Within r²SCAN, Cu4O3 in I41/amd is found to have a compliances at 0 K (S11 + S12) of 7.28 1/TPa, a compliances at 0 K (S13) of -3.46 1/TPa and a compliances at 0 K (S33) of 7.06 1/TPa. Within r²SCAN, MgTiIrAl in F-43m (remark: signs depend on the cell's orientation) is found to have a second-harmonic coefficient (d14) of 47.8 pm/V. Within r²SCAN, Li2Si2O5 in Ccc2, #37 (at 600 K) is found to have a lattice thermal conductivity within one 100 nm grain (a) of 3.4 W/(m K), a lattice thermal conductivity within one 100 nm grain (b) of 2.8 W/(m K) and a lattice thermal conductivity within one 100 nm grain (c) of 4.1 W/(m K). CuInSiS4 in I-4, #82 was studied in HSE, where its electronic permittivity equals 5.58, its refractive index equals 2.36, its birefringence equals 0.013, its reflectance below the gap equals 0.164 and its electronic polarisability equals 22.0 Å³ per formula unit. Within r²SCAN, BaZnGaF7 in P21/c, #14 is found to have a static permittivity of 9. AgMnPO4 in P-1, #2 was studied in r2SCAN+U, where its energy of formation equals -2.0 eV/atom. Within r2SCAN+U, MgNiP2O7 in C2, #5 is found to have an energy of formation of -2.5 eV/atom. The Ge 3d level in Ge4SeS3 in P-1, #2 (reference: germanium, in space group 227) was studied in r²SCAN, where its binding energy from the valence band top equals 29.90 eV, its binding energy shift equals 0.54 eV, its initial state part of the shift equals 0.05 eV and its screening part of the shift equals 0.48 eV.